Simulation summary

| compound | symmetry | system | theory | result |
|---|---|---|---|---|
| Ru8Co | I4/mmm | - | r2SCAN | magnetization M 0.96 μB/atom |
| TaPd | P4/nmm | +1% [100] uniaxial strain | LDA | near-Fermi-level density of states (DOS, window half-width ≈ 0.2 eV) 0.572 states/eV per atom; avg. Fermi velocity vF 4.420 10⁵ m/s; elastic strain energy 0.558 meV atom⁻¹; σ_uniaxial (tensile > 0) 0.913 GPa |
| NiWSb2 | P63/mmc | - | LDA | near-Fermi-level density of states (DOS, window half-width ≈ 0.2 eV) 0.408 states/eV per atom |
| YTaS4 | P2/m | - | rVV10 | theoretical lowest direct bandgap 0.218 eV |
| rocksaline MgMoN2 | - | [11-20] axis strained by +1%, remaining dimensions unchanged | r2SCAN | harmonic mean of the directional hole effective masses 0.413 mₑ; elastic strain energy 1.579 meV atom⁻¹; σ_uniaxial (tensile > 0) 5.575 GPa |
| CrGaF6 | R-3 | using the CrAlF6 cell parameters | RS-DDH | magnetization M 0.38 μB/atom |
| La5Ag4Cd | P4/mmm | - | PBEsol | theoretical bandgap energy 0.00 eV |
| TiNbV2Pd12 | I4/mmm | - | PBEsol | volume 14.5 Å³ per atom |